Formula; Theory; Remark; Transition-state energy relative to the adsorbed reactant [eV]
CH₃CH₂CH₂* → CH₃CH₂CH* + H* on Al/Cu-terminated θ-CuAl₂(101); optB88-vdW//rev-vdW-DF2; the same calculation in rev-vdW-DF2 missed its lab check; 1.35